Computed values

compound, method, remark, Allen-Feldman thermal conductivity (100 K) [W/(m K)], Allen-Feldman thermal conductivity (150 K) [W/(m K)], Allen-Feldman thermal conductivity (200 K) [W/(m K)], Allen-Feldman thermal conductivity (250 K) [W/(m K)], Allen-Feldman thermal conductivity (400 K) [W/(m K)], Allen-Feldman thermal conductivity (500 K) [W/(m K)]
"amorphous Se-P (8 at.% P, balance Se)", r2SCAN+rVV10, a learned potential made the glass; this method failed its lab check; its conductivities tend to be low, 0.123, 0.128, 0.130, 0.131, 0.133, 0.133